Computed values

CaAl2Si2 (P-3m1), (11-20) surface, 6.2 Å film
functional: PET-MAD-S 1.6 (machine-learned potential)
surface energy: 1.06 J/m²

MoSi2-type Hf₂Cu (I4/mmm, No. 139), (001) surface plane, t_film = 22.3 Å
functional: GGA-PBE
surface energy: 2.58 J/m²

tetragonal CaCo₂As₂ (I4/mmm, No. 139), (100) surface plane, t_film = 4.0 Å
functional: GGA-PBE
magnetic moment: 0.00 μB per atom

monoclinic Al₂Cu (P2/m, No. 10)
functional: PET-OMat-S (machine-learned potential)
formation energy: -0.08 eV per atom
observed: Al2Cu (I4/mcm): formation enthalpy = -9.75 kcal/mol (298 K)

zinc-blende SiGe
functional: WC
elastic Debye temperature: 448.7 K

orthorhombic WMoGe₂Si₂ (Amm2, No. 38), (010) surface plane, t_film = 4.6 Å
functional: GGA-PBE
surface energy: 1.80 J/m²

monoclinic Nb₃Al₈ (C2/m, No. 12)
functional: PET-OMat-S (machine-learned potential)
shear modulus (Hill average): 86.93 GPa
Young's modulus (Hill average): 211.9 GPa

monoclinic CoNiB₂ (P2₁/m, No. 11), (001) surface plane, t_film = 16.0 Å
functional: GGA-PBEsol
work function: 4.70 eV